First-principles data

At the r²SCAN+rVV10 level, a surface W atom (bonded to H and 10 W, and to I of the adsorbate; 0.1 Å above the adsorbate-free surface's top heavy atom) beside reacted HI (split into I (on W) and H (on W)) on bare W(110) (coverage 0.88 per nm²) (remark: other products may be lower) shows a W–H bond length of 2.03 Å, a min. W-W bond distance of 2.70 Å, a maximum bond distance r_max(W–W) of 3.20 Å and a surface–adsorbate W–I bond length of 2.85 Å.